Calculated properties

Q: What does r2SCAN+rVV10 give for a Mg atom (in HMgO; bonded to O, and to 3 O of the surface) of the adsorbed product of the step O-Mg(C5H5)* + H2O → O-Mg(OH)* + CpH (earlier: MgCp2 binds at O-H and loses Cp as CpH) on hydroxylated MgO(111) (13.1 bridging OH/nm²) (θ = 1.09 nm⁻²) (remark: the product may have lower forms)?
A: The bond length d(Mg-O) is 1.84 Å, the shortest adsorbate–surface Mg–O distance is 1.88 Å, the d_max(Mg–O_surf) is 2.06 Å and the perpendicular height above the outermost heavy atom of the adsorbate-free substrate is 1.2 Å.

Q: What does r2SCAN+rVV10 give for a Mg atom (in C6H18HfMgN3O; bonded to O and N, and to 2 O of the surface) of the adsorbed product of the step Mg-O-H* + Hf(NMe2)4 → Mg-O-Hf(NMe2)3* + HNMe2 (earlier: MgCp2 binds at O-H and loses Cp as CpH, then H2O replaces the grafted group's Cp with OH, releasing CpH) on α-cristobalite SiO2(101) with 4.9 single silanols per nm² (coverage 0.61 per nm²) (remark: the product may have lower forms)?
A: The bond length d(Mg-O) is 1.95 Å, the bond length d(Mg-N) is 2.19 Å, the shortest adsorbate–surface Mg–O distance is 1.85 Å, the d_max(Mg–O_surf) is 2.08 Å and the perpendicular height above the outermost heavy atom of the adsorbate-free substrate is 0.7 Å.